{"compound": "Na2Ni3Se4", "space_group": "Fddd", "method": "r2SCAN+rVV10", "density [g/cm³]": 5.00, "energy above competing phases [meV/atom]": 44, "cohesive energy [eV/atom]": 3.69}
{"compound": "perovskite CdCsF3", "measured": "density 5.639 g/cm³ (perovskite (cubic), 298 K, X-ray)", "method": "r2SCAN+rVV10", "density [g/cm³]": 5.70, "energy above competing phases [meV/atom]": -18, "cohesive energy [eV/atom]": 3.73}
{"compound": "RhMn3B", "space_group": "P4mm", "system": "spin-paired calculation", "method": "PBE", "density [g/cm³]": 8.33, "cohesive energy [eV/atom]": 4.59, "states at Fermi level [per eV per atom]": 1.15}
{"compound": "La4AsP2", "space_group": "I-42d", "method": "r2SCAN", "density [g/cm³]": 6.12, "cohesive energy [eV/atom]": 5.16, "states at Fermi level [per eV per atom]": 1.09}
{"compound": "Co2YBaO6", "space_group": "P4/mmm", "method": "r2SCAN", "density [g/cm³]": 6.61, "cohesive energy [eV/atom]": 5.43}
{"compound": "Sn6Fe6Gd", "space_group": "P6/mmm", "method": "r2SCAN", "density [g/cm³]": 8.68, "energy above competing phases [meV/atom]": 72, "cohesive energy [eV/atom]": 4.04, "states at Fermi level [per eV per atom]": 0.40}
{"compound": "Ba3PBr3", "space_group": "P2_1/m", "method": "r2SCAN", "density [g/cm³]": 4.10, "cohesive energy [eV/atom]": 4.05}
{"compound": "RuCl2F2", "space_group": "Cmmm", "method": "r2SCAN+rVV10", "density [g/cm³]": 4.01, "energy above competing phases [meV/atom]": -43, "cohesive energy [eV/atom]": 3.63}
{"compound": "perite (BiPbO2Cl)", "measured": "density 8.16 g/cm³ (perite)", "method": "r2SCAN", "density [g/cm³]": 8.13, "energy above competing phases [meV/atom]": -65, "cohesive energy [eV/atom]": 3.85}
{"compound": "ThTe3", "space_group": "P2_1/m", "measured": "density 7.44 g/cm³ (monoclinic, X-ray)", "method": "vdW-DF-cx", "density [g/cm³]": 7.45, "energy above competing phases [meV/atom]": 17}
{"compound": "SnCuPd", "space_group": "I4/mmm", "method": "PBEsol", "density [g/cm³]": 9.79, "states at Fermi level [per eV per atom]": 0.34}
{"compound": "pyrochroite (Mn(OH)2)", "space_group": "P-3m1", "measured": "density 3.26 g/cm³", "method": "PBE", "density [g/cm³]": 3.15, "energy above competing phases [meV/atom]": 97, "cohesive energy [eV/atom]": 4.03}
{"compound": "Th5C3H4", "space_group": "Immm", "method": "r2SCAN", "density [g/cm³]": 10.15, "cohesive energy [eV/atom]": 5.65, "states at Fermi level [per eV per atom]": 0.42}
{"compound": "RbFeCl3", "space_group": "Amm2", "method": "PBE", "density [g/cm³]": 3.09, "energy above competing phases [meV/atom]": 5, "cohesive energy [eV/atom]": 3.29}
{"compound": "MoTcFeB2", "space_group": "Cmmm", "method": "r2SCAN", "density [g/cm³]": 8.74, "cohesive energy [eV/atom]": 6.19, "states at Fermi level [per eV per atom]": 0.377}
{"compound": "Ir2YB2", "space_group": "Fddd", "system": "spin-paired calculation", "method": "r2SCAN", "density [g/cm³]": 11.29, "cohesive energy [eV/atom]": 6.99, "states at Fermi level [per eV per atom]": 0.42}
{"compound": "CoKCl4", "space_group": "F222", "method": "r2SCAN+U", "density [g/cm³]": 1.45, "energy above competing phases [meV/atom]": 141}
{"compound": "ZrP2", "space_group": "Pnma", "measured": "density 5.098 g/cm³ (X-ray)", "method": "LDA", "density [g/cm³]": 5.31, "states at Fermi level [per eV per atom]": 0.15}
{"compound": "α-HgS", "measured": "density 8.1 g/cm³ (cinnabar); HgS (phase not stated): cohesive energy 95 kcal/mol", "method": "r2SCAN+rVV10", "density [g/cm³]": 8.11, "cohesive energy [eV/atom]": 2.15}
{"compound": "MnGeP2 chalcopyrite", "method": "r2SCAN+rVV10", "density [g/cm³]": 3.86, "energy above competing phases [meV/atom]": 91, "cohesive energy [eV/atom]": 3.91}
{"compound": "SmCd3", "space_group": "Fm-3m", "method": "r2SCAN", "density [g/cm³]": 8.71, "energy above competing phases [meV/atom]": -2, "states at Fermi level [per eV per atom]": 0.32}
{"compound": "Fe2Sr2O5", "space_group": "P4/mmm", "method": "r2SCAN", "density [g/cm³]": 5.36, "cohesive energy [eV/atom]": 5.38}
{"compound": "YCs2IO6", "space_group": "Fm-3m", "method": "r2SCAN+rVV10", "density [g/cm³]": 6.31, "cohesive energy [eV/atom]": 4.25}
{"compound": "RhFe4P", "space_group": "P-3m1", "method": "r2SCAN", "density [g/cm³]": 8.32, "energy above competing phases [meV/atom]": 148, "cohesive energy [eV/atom]": 4.73, "states at Fermi level [per eV per atom]": 0.49}